Simulation summary

When the (001) facet of CoLiAs (space group P4/nmm) (6.1 Å thick) is calculated with DFT (LDA), the work function Φ is 2.94 eV.
When a (100) film of OsSb2 (about 9 Å thick) is calculated with HSEsol, the work function Φ is 4.82 eV.
When P on the S site (next to 1 Nb and 2 W) in a sheet of WNbS₄ (4.17% P doping) is calculated with DFT-PBE (remark: doubtful), the work function Φ is 5.81 eV.
When the (100) facet of niobium diarsenide (space group C2/m) (8.1 Å thick) is calculated with DFT-PBEsol, the work function Φ is 4.65 eV.
We ran DFT-PBEsol on the (100) facet of TaTiGe₂Si₂ (space group C2) (8.5 Å thick) and found that its work function Φ is 4.32 eV.
We ran DFT-PBE on the (110) surface of InGaSe2 (space group P4/mmm) (5.8 Å film) and found that its work function Φ is 4.45 eV.
We ran DFT (r2SCAN) on Mo substituting for V in a sheet of VF4 (1 in 4) (remark: doubtful) and found that its work function Φ is 6.68 eV.
When the (001) facet of TiGeSi (space group C2/c) (10.9 Å thick) is calculated with DFT-PBEsol, the work function Φ is 4.03 eV.
We ran r2SCAN+SOC on the (110) facet of Ru₂TaSc (space group Fm-3m) (11.1 Å thick) and found that its work function Φ is 4.32 eV.
We ran DFT (r2SCAN) on the (110) surface of half-Heusler NbRuSb (space group F-43m) (10.9 Å film) and found that its work function Φ is 4.16 eV.
We ran WC on a sheet of CrVBr₆ and found that its work function Φ is 5.73 eV.
When the (001) surface of CoB (space group Pnma) (5.9 Å film) is calculated with DFT-PBE, the work function Φ is 5.08 eV.
When a (110) film of gallium phosphide (~12 Å thick, outermost P replaced by N) is calculated with DFT-PBEsol, the work function Φ is 4.93 eV.
When the (001) surface of InGaBi2 (space group P-4m2) (4.8 Å film) is calculated with vdW-DF-cx, the work function Φ is 4.73 eV.
When the (001) facet of molybdenum tetraphosphide (space group C2/c) (8.1 Å thick) is calculated with DFT-PBE, the work function Φ is 4.79 eV.
When the (100) facet of PdCo (space group Pmmn) (4.0 Å thick) is calculated with optB88-vdW, the work function Φ is 4.47 eV.
When the (11-20) facet of Ni₃Cr (space group P-6m2) (3.7 Å thick) is calculated with DFT-PBEsol, the work function Φ is 4.58 eV.
When the (110) facet of calcium hexaboride (space group Pm-3m) (5.8 Å thick) is calculated with DFT (LDA) (remark: doubtful), the work function Φ is 5.28 eV. In the lab, CaB6 (Pm-3m) shows a work function of 2.86 eV (thermionic emitter).
When a sheet of MoReWS₃Se₃ is calculated with DFT-PBE (remark: doubtful), the work function Φ is 4.24 eV.
We ran r2SCAN+SOC on a (110) film of SnNiCuAg (≈9-Å-thick layer) and found that its work function Φ is 4.43 eV.
When the (100) facet of NiRhAs (space group P4/nmm) (3.6 Å thick) is calculated with DFT (r2SCAN), the work function Φ is 4.84 eV.
We ran optB88-vdW on the (001) facet of MoGeSi (space group Cmcm) (11.6 Å thick) and found that its work function Φ is 4.25 eV.
When the (110) facet of Heusler Ni₂MnGe (4.1 Å thick) is calculated with DFT (LDA), the work function Φ is 4.17 eV.
We ran DFT-PBE on the (10-10) facet of MoTiN₂ (space group P-3m1) (9.8 Å thick) and found that its work function Φ is 4.24 eV.
When the (001) facet of rock-salt nickel oxide (8.2 Å thick) is calculated with DFT-PBE (remark: doubtful), the work function Φ is 4.43 eV. As measured, NiO (Fm-3m) has a work function of 4.87 eV (Richardson constant A = 9.1e-2 A/cm2/K2, thermionic emission).
When the (110) facet of Al₃CoTi₂ (space group P4mm) (6.1 Å thick) is calculated with DFT-PBE, the work function Φ is 3.83 eV.
When a sheet of HfSeTe (space group P3m1) (layer count 3) is calculated with DFT (LDA) (remark: doubtful), the work function Φ is 5.13 eV.
When the (100) facet of chromium tantalate (space group Cmmm) (9.7 Å thick) is calculated with DFT-PBEsol, the work function Φ is 4.84 eV.
We ran DFT-PBEsol on the (010) facet of Pt₂GeSi (space group P2₁/m) (3.7 Å thick) and found that its work function Φ is 4.94 eV.
When a (111) film of silver (~12 Å thick, outermost Ag replaced by Cu) is calculated with DFT-PBEsol (remark: doubtful), the work function Φ is 4.48 eV.
We ran BLYP on the (10-10) facet of anti-NiAs-type niobium nitride (7.7 Å thick) and found that its work function Φ is 2.76 eV. In experiments on NbN (phase not stated), the work function is 3.92 eV.
When the (001) facet of nickel (space group Fm-3m) (10.4 Å thick) is calculated with DFT-PBEsol, the work function Φ is 5.05 eV. As measured, it has a work function of 5.22 eV ((001) face).